formula, case, functional, remark, segregation energy from the same sort of site in bulk NiSi (negative if bound) at the most stable site [eV]
C substituting for Si at the (101) twin boundary in MnP-type NiSi, 0.99 solute atoms per nm², RPBE, not checked against measurements; a lower structure may exist, -0.42